Within r2SCAN with HSE06 band edges, Dy(La) in monoclinic lanthanum oxyorthosilicate (4e Wyckoff site, (x, y, z) = (0.01, 0.12, 0.23)) (remark: further charges may be stable; 4f levels left out) is found to have a (+/0) level relative to the valence band maximum of 0.83 eV and a (+/0) level's depth below the conduction band minimum of 5.41 eV.

N vacancy in Zr3N4 in Pnma (site 4c at 0.01 0.25 0.77) was studied in r2SCAN with HSE06 band edges (remark: further charges may be stable), where its (3+/2+) level relative to the valence band maximum equals 1.18 eV, its (3+/2+) level's depth below the conduction band minimum equals 0.81 eV, its (2+/+) level relative to the valence band maximum equals 1.48 eV and its (2+/+) level's depth below the conduction band minimum equals 0.51 eV.

Within r2SCAN+rVV10 with HSE06 band edges, interstitial Te in TlLuTe2 in R-3m is found to have a (0/-) level relative to the valence band maximum of 0.59 eV, a (0/-) level's depth below the conduction band minimum of 0.37 eV, a (-/2-) level relative to the valence band maximum of 0.67 eV and a (-/2-) level's depth below the conduction band minimum of 0.29 eV.

Nb(Th) in K3 Na1 O6 Th2 in C2/c, monoclinic (4e Wyckoff site, (x, y, z) = (0, 0.25, 0.25)) was studied in HSE06, where its (+/0) level relative to the valence band maximum equals 4.02 eV, its (+/0) level's depth below the conduction band minimum equals 1.24 eV, its (0/-) level relative to the valence band maximum equals 4.77 eV and its (0/-) level's depth below the conduction band minimum equals 0.50 eV.

Al on N's site in Li3AlN2 in Ia-3 (site 24d at 0.22 0 0.25) was studied in HSE06 (remark: further charges may be stable), where its (-/2-) level relative to the valence band maximum equals 4.00 eV and its (-/2-) level's depth below the conduction band minimum equals 0.15 eV.

Li(Sr) in N8 O6 P6 Sr3 in P-3, trigonal (2d site at (1/3, 2/3, 0.12)) was studied in DD-RSH-CAM (remark: further charges may be stable), where its (0/-) level relative to the valence band maximum equals 1.19 eV and its (0/-) level's depth below the conduction band minimum equals 6.19 eV.

Within HSE06, H(i) in Mg3TeO6 (magnesium orthotellurate) in R-3, rhombohedral is found to have a (+/-) level relative to the valence band maximum of 4.23 eV and a (+/-) level's depth below the conduction band minimum of 0.87 eV.

Within r2SCAN with HSE06 band edges, Li on Zn's site in Sr3ZnPdO6 in R-3c (remark: further charges may be stable) is found to have a (0/-) level relative to the valence band maximum of 0.73 eV and a (0/-) level's depth below the conduction band minimum of 3.10 eV.

Within r2SCAN with HSE06 band edges, Na(Y) in cubic yttrium oxide in Ia-3, cubic (Wyckoff site 8a, x = 0, y = 0, z = 0) (remark: further charges may be stable) is found to have a (-/2-) level relative to the valence band maximum of 1.52 eV and a (-/2-) level's depth below the conduction band minimum of 4.13 eV.

V(O) in Ca5 O6 Sr1 in C2/m, monoclinic (Wyckoff 8j, x = 0.24, y = 0.33, z = 0.75) was studied in r2SCAN with HSE06 band edges (remark: further charges may be stable), where its (2+/+) level relative to the valence band maximum equals 2.26 eV, its (2+/+) level's depth below the conduction band minimum equals 2.94 eV, its (+/0) level relative to the valence band maximum equals 3.98 eV and its (+/0) level's depth below the conduction band minimum equals 1.21 eV.

Within HSE06, Ca on Al's site next to Hf on Al's site in wurtzite AlN in P63mc is found to have a (2+/+) level relative to the valence band maximum of 0.16 eV, a (2+/+) level's depth below the conduction band minimum of 5.44 eV, a (+/0) level relative to the valence band maximum of 0.63 eV, a (+/0) level's depth below the conduction band minimum of 4.97 eV, a (0/-) level relative to the valence band maximum of 5.34 eV and a (0/-) level's depth below the conduction band minimum of 0.26 eV.

Within HSE06, Mg(Nd) in Ba1 Ga1 Nd1 O4 in P2_12_12_1, orthorhombic (remark: 4f levels left out) is found to have a (2+/+) level relative to the valence band maximum of 0.53 eV, a (2+/+) level's depth below the conduction band minimum of 4.95 eV, a (+/-) level relative to the valence band maximum of 1.04 eV and a (+/-) level's depth below the conduction band minimum of 4.43 eV.